First-principles data

formula; space group; case; functional; remark; result
amorphous In-Ga-Zn oxide (In:Ga:Zn = 1:4:1); -; O atom (neighbours Ga at 1.87 Å (which has 5 O), Ga at 1.92 Å (5 O), In at 2.10 Å (5 O)), defect-free, quenched sample 8; r2SCAN; "not checked against measurements; a learned potential made the glass"; O 1s BE shift (initial state only) vs. mean O BE of the defect-free film -0.26 eV
the reaction H2O* → OH* + H* on Ru(10-15) precovered with 2.2 tmm per nm²; -; 1.35 nm² cell, tmm: trimethylenemethane; optB88-vdW//rev-vdW-DF2; "the same calculation in rev-vdW-DF2 missed its lab check on clean surfaces' barriers; the layer has a lower arrangement that the search missed; counts from the reactant's rearranged layer; the search may have missed a lower arrangement of the layer"; ETS(covered) − ETS(clean), both relative to the gas phase 0.36 eV
CH3CC adsorbed on the Hf/N-terminated HfN(100) surface; -; -; r²SCAN+rVV10//rev-vdW-DF2; the same calculation in rev-vdW-DF2 missed its lab check; formation energy relative to CH4(g) and H2(g) 3.72 eV
gas-phase reaction Cd(NEt2)2 → Cd(NEt2) + NEt2; -; -; a collision-limit estimate on CCSD(T)//PBE0-D3(BJ); "not checked against measurements; a large T1 diagnostic; the program warned about an electronic state"; "upper bound on log10(k∞/s⁻¹) at 200 °C -6.6; upper bound on log10(k∞/s⁻¹) at 300 °C -2.0; upper bound on log10(k∞/s⁻¹) at 400 °C 1.3"
tetragonal titanium dioxide (TiO2); I4_1/amd; anatase, (011)[100] shear, remaining stresses relaxed to zero; r2SCAN; -; "true stress in shear at 1.4% strain 0.89 GPa; true stress in shear at 3.5% strain 2.20 GPa; true stress in shear at 7% strain 4.40 GPa; true stress in shear at 10.5% strain 6.62 GPa; true stress in shear at 12.2% strain 7.64 GPa; true stress in shear at 14% strain 8.62 GPa"
amorphous In2O3; -; O atom (neighbours In at 2.15 Å (which has 6 O), In at 2.20 Å (5 O), In at 2.25 Å (6 O), In at 2.28 Å (6 O)), defect-free, melt-quenched sample 6, broadened by 1 eV, energy scale aligned to the experimental peak of ZnO; r²SCAN with a full core hole; "not checked against measurements; a learned potential made the glass"; "oxygen K-edge photoabsorption cross section at peak 1 of 4 1.17 Mb; absolute height of the 2nd of 4 peaks in the oxygen K-edge absorption spectrum 0.60 Mb; O K-edge NEXAFS cross section at the 3rd of 4 maxima 0.65 Mb; O K-edge XAS peak cross-section (peak 4 of 4) 0.47 Mb"
unsupported 5-cation-layer Hf0.5Zr0.5O2 (211) slab cleaved from the antipolar Pbca phase; -; -1.5% equibiaxial strain, adsorbate-free, plane-by-plane Hf/Zr alternation, hkl relative to a 10.0 × 5.2 × 5.1 Å cell; r²SCAN+rVV10; not checked against measurements; "surface energy (mean of both faces, relative to the equally strained crystal) 1.5 J m-2; total energy minus that of the strain-free bulk P21/c structure 447.9 meV per cation; parent-crystal energy at the film's strain, referenced to the bulk monoclinic P21/c phase at zero strain 42.4 meV per cation; absolute difference in E_vac between the top and bottom surfaces 0.06 eV"
reaction cyclo[CH2CH2CH2CH2CH2CH2]* → cyclo[CH2CH2CH2CH2CH2CH]* + H* on Si-terminated C49-TiSi2(021) (axes a < c < b); -; -; r²SCAN+rVV10//rev-vdW-DF2; the same calculation in rev-vdW-DF2 missed its lab check; "ETS − EIS, with the adsorbed reactant as initial state 1.38 eV; transition-state energy referenced to the vapour-phase reactant 0.99 eV"